DFT results

Calculations on Ag2CdS3SiTe [Cm] with HSE06 yield a calculated lowest direct bandgap of 1.71 eV.

In the lab, GeO2 (P3221) shows a band gap of 6.6 eV (hexagonal, quartz type). With HSE06, we obtain for alpha-quartz germanium dioxide [P3221] a calculated lowest direct bandgap of 5.52 eV.